When the exchange of a solute Hf atom with a neighboring Ir vacancy in iridium in #225 (jump distance 2.72 Å, fractional displacement (0, 0.5, 0.5)) is calculated with PBEsol (remark: not checked against measurements), the migration energy Em is 1.57 eV.
When the exchange of a solute Mn atom with a neighboring Rh vacancy in rhodium in #225 (jump distance 2.69 Å, fractional displacement (0, 0.5, 0.5)) is calculated with PBEsol (remark: not checked against measurements), the migration energy Em is 1.18 eV.
When a single Ti self-diffusion hop by the vacancy mechanism in Al2Ti in #65 (hop distance d = 3.99 Å, (Δx/a, Δy/b, Δz/c) = (0, 0, 1), axes chosen so that a < b) is calculated with r2SCAN (remark: not checked against measurements), the migration energy Em is 5.62 eV.
When the jump of one solute Ti atom into a neighboring W vacancy in W in Im-3m (2.74 Å jump with fractional vector 0.5, 0.5, 0.5) is calculated with RPBE (remark: not checked against measurements), the migration energy Em is 1.22 eV.